Simulation summary

Pca2₁ HfO2 with 6.25% La on cation sites and 3.12% F on anion sites, cell relaxed to zero stress, single Hf30La2O62F2 SQS, all units switched together via the tetragonal structure by r²SCAN (remark: not checked against measurements; the tetragonal structure is distorted) => transition-state energy for polarization switching, relative to the initial polar state 66.4 meV per formula unit, energy of the switched state relative to the initial state, with the dopant sites unchanged 14.7 meV per formula unit, P_s along c (ΔP/2) 46.6 μC/cm²
ZrO2:(Al,Ta) in the polar Pca2₁ phase, on 6.25% and 6.25% of cation sites respectively, stress-free, one SQS (Zr28Al2Ta2O64), homogeneous switching, polar layers become spacers and spacers become polar by PBEsol (remark: not checked against measurements; another path to the same state is lower) => transition-state energy for polarization switching, relative to the initial polar state 63.6 meV per formula unit
wurtzite Al0.75Sc0.25N with hafnium substituted on 6.25% of cation sites and a compensating cation-vacancy concentration of 2.08% of cation sites, cell relaxed to zero stress, single Al32Sc12Hf3N48 SQS, all units switched together via the layered hexagonal phase by PBEsol (remark: not checked against measurements) => transition-state energy for polarization switching, relative to the initial polar state 55.4 meV per formula unit, energy of the switched state relative to the initial state, with the dopant sites unchanged 8.4 meV per formula unit, P_s along c (ΔP/2) 99.2 μC/cm²
ferroelectric orthorhombic phase of HfO2 with 12.5% Ce on cation sites, the dopants filling neighbouring cation layers perpendicular to [010] one after another, uniform P → −P switching, O through the cation planes via Pbcm, unstressed Hf28Ce4O64 cell by PBEsol (remark: not checked against measurements) => transition-state energy for polarization switching, relative to the initial polar state 162.0 meV per formula unit, energy of the switched state relative to the initial state, with the dopant sites unchanged -0.2 meV per formula unit, P_s along c (ΔP/2) 72.2 μC/cm²